Aniline adsorbed on OH-functionalized 4H-SiC(0001) with one group on each top-layer Si atom (0.98 nm² supercell) was studied in transition-state theory on r²SCAN+rVV10 (remark: not checked against measurements; on the hexagonally stacked one of this polytype's two terraces), where its Arrhenius activation energy for molecular desorption (250 °C) equals 0.54 eV, its log₁₀ of the Arrhenius prefactor for desorption of the intact molecule, in s⁻¹, at 250 °C equals 17.0, its common logarithm of k$_{des}$ in s⁻¹ for the molecularly adsorbed species leaving intact at 150 °C equals 10.6, its common logarithm of k$_{des}$ in s⁻¹ for the molecularly adsorbed species leaving intact at 250 °C equals 11.9 and its common logarithm of k$_{des}$ in s⁻¹ for the molecularly adsorbed species leaving intact at 350 °C equals 12.7.
Isopropoxodimethylaluminium adsorbed on a full inhibitor layer of acetic acid (bound by AcOH + OH* → C2H3O2* + H2O; 3.4 per nm²) on amorphous SiO$_2$ with 4.1 OH per 100 Å² of surface (1.45 nm² supercell) was studied in transition-state theory on rev-vdW-DF2//r²SCAN+rVV10 (remark: not checked against measurements; one patch of a glass that a learned potential made; the slab has a lower form; with estimated vibrations), where its Arrhenius activation energy for molecular desorption (250 °C) equals 1.18 eV, its common logarithm of k$_{des}$ in s⁻¹ for the molecularly adsorbed species leaving intact at 150 °C equals 6.5, its common logarithm of k$_{des}$ in s⁻¹ for the molecularly adsorbed species leaving intact at 250 °C equals 9.2 and its common logarithm of k$_{des}$ in s⁻¹ for the molecularly adsorbed species leaving intact at 350 °C equals 11.0.
Bis(cyclopentadienyl)dihydridomolybdenum adsorbed on a full inhibitor layer of (dimethylamino)trimethylsilane (bound by SiMe3(NMe2) → SiC5H14N* + ½ H2; 2.0 per nm²) on bare Mo(110) (1.54 nm² cell) was studied in transition-state theory on r²SCAN+rVV10 (remark: not checked against measurements; it binds more strongly between the inhibitors; rates may be too high at low temperature; with estimated vibrations), where its Arrhenius activation energy for molecular desorption (250 °C) equals 0.53 eV, its log₁₀ of the Arrhenius prefactor for desorption of the intact molecule, in s⁻¹, at 250 °C equals 17.0, its common logarithm of k$_{des}$ in s⁻¹ for the molecularly adsorbed species leaving intact at 150 °C equals 10.7, its common logarithm of k$_{des}$ in s⁻¹ for the molecularly adsorbed species leaving intact at 250 °C equals 11.9 and its common logarithm of k$_{des}$ in s⁻¹ for the molecularly adsorbed species leaving intact at 350 °C equals 12.7.
MoO2Cl2 adsorbed on a full inhibitor layer of aniline (bound by aniline + OH* → C6H6N* + H2O; 4.3 per nm²), less one molecule per cell, on amorphous InGaZnO4 with 6.9 OH per nm² (1.16 nm² cell) was studied in transition-state theory on r²SCAN+rVV10 (remark: not checked against measurements; one patch of a glass that a learned potential made; the slab has a lower form; with estimated vibrations), where its Arrhenius activation energy for molecular desorption (400 °C) equals 0.97 eV, its log₁₀ of the Arrhenius prefactor for desorption of the intact molecule, in s⁻¹, at 400 °C equals 17.0, its common logarithm of k$_{des}$ in s⁻¹ for the molecularly adsorbed species leaving intact at 250 °C equals 7.6, its common logarithm of k$_{des}$ in s⁻¹ for the molecularly adsorbed species leaving intact at 400 °C equals 9.7 and its common logarithm of k$_{des}$ in s⁻¹ for the molecularly adsorbed species leaving intact at 550 °C equals 11.0.